Simulation summary

formula, space group, functional, density of states within about 0.4 eV of the Fermi level [states/eV per atom]
Rh5PtAl6, C2/m, BEEF-vdW, 0.347